Calculated properties

When the Fe-Pd-Pt-Ni compound FePd2PtNi4 (space group P2/m) is calculated with r2SCAN, the crystal density is 11.51 g/cm^3, the average nearest-neighbour interatomic distance is 2.561 Å, the unit-cell edge length a is 5.191 Å, the cell length b is 7.500 Å, the unit-cell edge length c is 8.078 Å and the β angle of the conventional unit cell is 106.0 deg.
We ran r2SCAN on potassium lead tantalum oxide (KPbTa2O6) (space group Fm-3m) (ε_[110] = -1%, uniaxial) and found that its crystal density is 8.995 g/cm^3, its average nearest-neighbour interatomic distance is 2.171 Å, its shortest Pb nearest-neighbour distance is 2.818 Å, its longest Pb bond length in the first coordination shell is 2.862 Å and its mean ε_trans is 0.327 %.
When Sb2AgTe4 (space group P3m1) is calculated with r²SCAN+rVV10, the crystal density is 6.480 g/cm^3, the average nearest-neighbour interatomic distance is 2.893 Å, the unit-cell edge length a is 4.063 Å, the unit-cell edge length c is 15.45 Å and the average distance from the Sb site to its 6 nearest neighbors is 3.099 Å.
When Hf2Cu2SnSiAs2 (space group P-4m2) is calculated with r2SCAN, the crystal density is 9.549 g/cm^3, the average nearest-neighbour interatomic distance is 2.622 Å, the unit-cell edge length a is 3.751 Å, the unit-cell edge length c is 9.648 Å and the average distance from the Sn site to its 8 nearest neighbors is 2.788 Å.
When CaAsF (space group Cmcm) is calculated with r2SCAN, the crystal density is 4.073 g/cm^3, the average nearest-neighbour interatomic distance is 2.341 Å, the unit-cell edge length a is 3.937 Å, the cell length b is 13.28 Å, the unit-cell edge length c is 4.181 Å and the average distance from the Ca site to its 4 nearest neighbors is 2.384 Å.
We ran r2SCAN on the Ta-Ti compound Ta3Ti5 (space group R32) and found that its crystal density is 9.219 g/cm^3, its average nearest-neighbour interatomic distance is 2.680 Å, its unit-cell edge length a is 7.567 Å, its unit-cell edge length c is 8.524 Å and its average Ti-site bond length (first coordination sphere) is 3.002 Å.
We ran r²SCAN+D3(BJ) on MgGe2ZnO4 (space group Pmm2) and found that its crystal density is 5.358 g/cm^3, its average nearest-neighbour interatomic distance is 1.997 Å, its unit-cell edge length a is 4.108 Å, its cell length b is 4.495 Å, its unit-cell edge length c is 5.017 Å and its average distance from the Ge site to its 5 nearest neighbors is 2.144 Å.
When calcium tin titanium oxide (CaSnTi2O6) (space group P4mm) is calculated with r2SCAN, the crystal density is 4.574 g/cm^3, the unit-cell edge length a is 3.779 Å and the average distance from the Sn site to its 8 nearest neighbors is 2.581 Å.
We ran r2SCAN on the V-W-Ru compound V6WRu (space group P4/mmm) and found that its crystal density is 9.049 g/cm^3, its average nearest-neighbour interatomic distance is 2.595 Å, its unit-cell edge length a is 4.237 Å, its unit-cell edge length c is 6.035 Å and its average distance from the W site to its 8 nearest neighbors is 2.614 Å.
When NaNbF3 (space group Imma) is calculated with PBEsol (remark: doubtful: the cells may be in different spin or electronic states, so their differences needn't come from the stated change), the crystal density is 4.650 g/cm^3, the average nearest-neighbour interatomic distance is 2.115 Å, the unit-cell edge length a is 4.946 Å, the cell length b is 9.407 Å, the unit-cell edge length c is 5.307 Å and the average distance from the Nb site to its 6 nearest neighbors is 2.190 Å.
We ran r2SCAN on hafnium titanium germanide (Hf2TiGe2) (space group P4/mbm) and found that its crystal density is 10.21 g/cm^3, its average nearest-neighbour interatomic distance is 2.648 Å, its unit-cell edge length a is 6.911 Å, its unit-cell edge length c is 3.748 Å and its average distance from the Ti site to its 4 nearest neighbors is 2.700 Å.
We ran r2SCAN on Pb2Cu2Cr2TeS5 (space group Pm) and found that its crystal density is 6.250 g/cm^3, its average nearest-neighbour interatomic distance is 2.497 Å, its unit-cell edge length a is 8.005 Å, its cell length b is 3.790 Å, its β angle of the conventional unit cell is 106.5 deg and its average Pb-site bond length (first coordination sphere) is 3.217 Å.